{"compound": "α-Ga2O3", "space_group": "R-3c", "system": "Rh on Ga's site", "method": "HSE06 hybrid DFT", "minimum stable charge state [e]": 0.00}